Simulation summary

PBEsol gives N$_2$NbTi in Pmm2, No. 25 (remark: doubtful: it includes the strain energy of another functional's geometry) an energy of formation of -1.46 eV/atom.